Simulation summary

compound & space group & case & method & remark & static dielectric constant κ \\
\hline
ZnSiN$_{2}$ & No. 166 & (0001) in-plane biaxial strain of -1% & GGA-PBE & - & 50 \\
LiScBr$_{4}$ & No. 65 & - & PBE+D3(BJ) & - & 16 \\
Zn$_{4}$TeSe$_{3}$ & No. 215 & - & GGA-PBE & doubtful & 12 \\
CsRbI$_{2}$ & No. 164 & constrained to the CsRbBr$_{2}$ lattice & GGA-PBEsol & - & 5 \\